First-principles data

BiIn12Sn6 [R-3m] by DFT-r2SCAN -> ⟨V_Bader⟩(In) 27.8 Å^3, ⟨V_Bader⟩(Sn) 29.8 Å^3, ⟨V_Bader⟩(Bi) 39.5 Å^3
La3IrGa3Si2 [P-62m] by DFT-r2SCAN -> ⟨V_Bader⟩(La) 22.0 Å^3, ⟨V_Bader⟩(Ir) 25.0 Å^3, ⟨V_Bader⟩(Ga) 18.3 Å^3, ⟨V_Bader⟩(Si) 26.0 Å^3
MgTiIn2 [P4/mmm] by DFT-r2SCAN -> C_abs/V of a small sphere in water (400–700 nm) 9.1 μm²/μm³, C_abs/V of a small sphere in water (700–1350 nm) 4.2 μm²/μm³
Au2Mg6Pt [Immm] by DFT-r2SCAN -> energy width ΔE of the hyperbolic window 0.00 eV, avg. Im ε_inter for λ from 800 to 2500 nm 27
Br8Ga2Ge [C2/m] by r²SCAN+rVV10 shifted to the HSE06 gap -> direct absorption onset at α = 1 μm⁻¹ 3.92 eV, calculated optical absorption onset relative to E_g 0.33 eV, direct absorption onset at α = 10 μm⁻¹ 4.06 eV, α at 589 nm (direct transitions only) 0.00 per μm, theoretical maximum power conversion efficiency of a 0.5 μm thick solar cell from direct absorption 0.1 %
Pt2Sn4Sr3 [C2/m] by DFT-r2SCAN -> Sr 4d projected DOS at the Fermi level (states/eV per Sr atom) 0.21, Pt 5d projected DOS at the Fermi level (states/eV per Pt atom) 0.11, Sn 5s projected DOS at the Fermi level (states/eV per Sn atom) 0.024, Sn 5p projected DOS at the Fermi level (states/eV per Sn atom) 0.23
MnNi3 [Pmmm] by DFT-r2SCAN -> ε″ (interband, 3 eV) 14, ε″ (interband, 5 eV) 7.2
Al2CuPd [Fm-3m] by DFT-r2SCAN -> number of 4d electrons per palladium atom in filled states 9.4, centroid of the occupied Pd 4d PDOS (E_F = 0) -4.54 eV, number of 3d electrons per copper atom in filled states 9.7, centroid of the occupied Cu 3d PDOS (E_F = 0) -4.10 eV, number of 3p electrons per aluminum atom in filled states 2.4, centroid of the occupied Al 3p PDOS (E_F = 0) -4.49 eV